[rev-vdW-DF2//r2SCAN+rVV10] HCl-covered rutile GeO2(110) (1.9 HCl/nm², initially bare), reaction HCl(g) → HCl(surface, split or whole), 1.07 nm² cell (remark: not checked against measurements; sensitive to the slab's thickness): mean ΔE_rxn from zero up to this coverage = -1.57 eV, interval-averaged reaction energy (coverage from 0.9/nm² to the current coverage) = -1.56 eV
[RPBE//r2SCAN+rVV10] Si(001)-2×1 topped by a layer of Ge and otherwise clean, reaction BCl* → B* + Cl* (decomposition of an adsorbed fragment; the group's Cl moves to a surface Ge atom that is two bonds from its site) bridging the two atoms of one dimer (Ge and Ge), 2.36 nm² cell (remark: not checked against measurements; a state with two lone dangling bonds may have a lower, spin-polarized form; the reference surface isn't in its lowest form): ΔE_rxn (product minus reactant energy) = 1.01 eV
[r²SCAN] Si (Fd-3m, cubic), substitutional Be on the Si site at the Lomer dislocation core, Burgers vector 1/2⟨110⟩, line along ⟨110⟩, glide plane (001), core structure: 5/7 ring, one defect per 15.4 Å of line (remark: the crystal between the cell's cores is strongly sheared): distance between beryllium and its closest atom in the bulk, charge -2 = 2.21 Å, Lowdin charge of Be, bulk defect in charge state -2 = 1.36 e
[rev-vdW-DF2//r2SCAN+rVV10] CH4 adsorbed on α-quartz SiO2(10-10) with 7.6 vicinal silanols per nm², coverage 0.76 per nm², intact (remark: the same calculation in r2SCAN+rVV10 missed its lab check): E_slab+ads − E_slab − E_ads,free = -0.11 eV
[r2SCAN molecular dynamics] bare monoclinic HfO2(001) in a rearranged form, recoil ejection of Hf from the surface, kick 50° from the outward normal at a random open azimuth to the Hf atom, which has 5 Hf-O bonds to the surface and lies 0.92 Å below the highest atom, 1.06 nm² cell at 0 K, one trajectory after a recoil of 41.04 eV, the departing fragment being the kicked atoms with any ligands that hung on them, less any that have broken away (remark: may be off, as the trajectory didn't conserve energy well): kinetic energy of the departing fragment along the surface normal at t = 113.46 fs = 3.81 eV, kinetic energy of the departing fragment along the surface normal at t = 140.83 fs = 1.87 eV, kinetic energy of the departing fragment along the surface normal at t = 188.01 fs = 0.99 eV, kinetic energy of the departing fragment along the surface normal at t = 240.77 fs = 0.81 eV
[r²SCAN] amorphous multicomponent oxide with In, Ga and Zn cations in a mole ratio of 3:2:1, Ga atom (bonded to 4 O at 1.84 to 1.94 Å), defect-free, quenched sample 3 (remark: such values missed their lab check; a learned potential made the glass): ⁷¹Ga C_Q = 13.3 MHz, asymmetry parameter of the nuclear quadrupole interaction = 0.68
[HSE06-D3//r2SCAN+rVV10] AsH3 adsorbed on bare AlN(10-10), coverage 1.08 per nm², reacted: split into AsH2 (on Al) and H (on N), 1 As-H bond opened (remark: not checked against measurements; other products may be lower): reactive adsorption energy relative to the gas-phase molecule (negative = exothermic) = -2.37 eV
[HSE06 on r2SCAN geometries] amorphous InGaZnO4 (cooled at 3 K/ps), Zn atom (bonded to 4 O; 3.88 Å from the defect) at an O vacancy with one H 2.2 Å away (charge -1; as H on metal; the missing O was bonded to 2 Ga and 1 Zn; the metals nearest to the vacant site are Ga at 1.6 Å, Ga at 1.6 Å, Zn at 2.1 Å, Ga at 3.2 Å and Zn at 3.4 Å) (remark: such values missed their lab check; a learned potential made the glass; metals trap two of the electrons, and in HSE06 such forms are almost never as stable as charge +1): nuclear quadrupole coupling constant C_Q of ⁶⁷Zn = 36.0 MHz
[ωB97M-V/C-PCM//B3LYP-D4] aqueous oxidation of the Ge-Si bond of Ge(OH)-Si at a corner of a ten-atom cage cut from silicon and capped with H, as on a (111) face, with Si elsewhere (a cluster model of SiGe) by peracetic acid, 3 further explicit waters, etchant at 1 mol/L, multistep oxidation (remark: this method missed its lab check): ΔG of the reactant complex vs. separated reactants (25 °C) = 21.7 kJ/mol, ΔG‡(TS1) vs. separated reactants (Si–O formation, 25 °C) = 81.3 kJ/mol, G(intermediate) − G(separated reactants) with the bond still intact at 25 °C = 53.5 kJ/mol, Gibbs energy of the second transition state relative to the separated reactants (Ge-O forms, Ge-Si breaks and O-O breaks, 25 °C) = 75.4 kJ/mol, free energy of the product complex with respect to the isolated reactants at 25 °C = -407.2 kJ/mol
[ωB97M-V/C-PCM//B3LYP-D4] silicon nitride wet-etch step in which water, aided by H3PO4, cleaves the Si–N bond of SiF2-NH in the ring cluster model SiF2NH(SiH2NH)3 in aqueous solution, 3 further explicit waters, etchant at 1 mol/L, associative path (remark: this method missed its lab check; the change with temperature is unreliable; ωB97M-V's Si-N barriers are far below those from measured etch rates): log10 of the reaction rate per bond in 1/s from the Eyring equation at 80 °C with 1 M etchant = -0.9, log10 of the reaction rate per bond in 1/s from the Eyring equation at 160 °C with 1 M etchant = 1.7
[PBEsol ΔSCF on r2SCAN+rVV10 geometries] adsorbate-free Rh(111), I atom (bonded to 3 Rh of the surface) of reacted HI (split into I (on Rh) and H (on Rh)), coverage 1.01 per nm² (remark: not checked against measurements; other products may be lower): ΔBE(I 3d5/2) vs. I bonded to H in HI(g) (adsorbate-free surface work function Φ added) = -2.49 eV
[r2SCAN with half a core hole] amorphous multicomponent oxide with In, Ga and Zn cations in a mole ratio of 4:2:3, O atom (neighbours Ga at 1.85 Å (which has 5 O), Zn at 1.89 Å (4 O), Ga at 1.89 Å (4 O)), defect-free, quenched sample 6, 1 eV broadening, energy scale calibrated to ZnO's measured peak (remark: not checked against measurements; a learned potential made the glass): O K-edge XAS peak cross-section (1st of 2 peaks) = 0.99 Mb, O K-edge XAS peak cross-section (peak 2 of 2) = 1.48 Mb